First-principles data

TlIF (#12); derived from perturbation theory for the dielectric response (r²SCAN); principal refractive index difference n_z − n_y (n_x ≤ n_y ≤ n_z): 0.441